formula	symmetry	case	method	median optical excitation energy [eV]
trigonal HfSn₃S₃Se₅	P3m1	(0001) biaxial strain, ε = -1%	HLE17	4.717